DFT results

At the r2SCAN+U level, Co3Fe(PO4)4 [Pm] shows a Pugh's ductility index (B/G) of 1.14, a longitudinal acoustic velocity of 6.00 km/s, a shear-wave speed c_s of 3.82 km/s, a Debye sound velocity v_D of 4.20 km/s, a Debye temp. of 558 K and a glass limit of κ_lat of 1.5 W/(m K).

At the r2SCAN meta-GGA level, Ni2La3 [R-3c] shows an electron count per formula unit in the interstitial region of 0.12.

At the r2SCAN meta-GGA level, Cu2Mg4Y [Cmmm] shows a mean atoms-in-molecules (AIM) charge on Y of 1.67 e, a mean atoms-in-molecules (AIM) charge on Mg of 0.91 e and a mean atoms-in-molecules (AIM) charge on Cu of -2.65 e.

At the r2SCAN+U level, UGaKBr6 [P-31c] shows a mean atoms-in-molecules (AIM) charge on K of 0.87 e, a mean atoms-in-molecules (AIM) charge on Ga of 0.70 e, a mean atoms-in-molecules (AIM) charge on U of 2.26 e and a mean atoms-in-molecules (AIM) charge on Br of -0.64 e.